Calculated properties

[r²SCAN+rVV10] N6NbTa5 (Pm), neutral niobium on the tantalum site (site 3 of 5), supercell size: 24 atoms (remark: doubtful): density of states within about 0.4 eV of the Fermi level = 0.104 states/eV per atom
[r²SCAN] Ga2AlNP2 (Imm2) (remark: doubtful: it includes the strain energy of another functional's geometry): formation energy = -0.52 eV/atom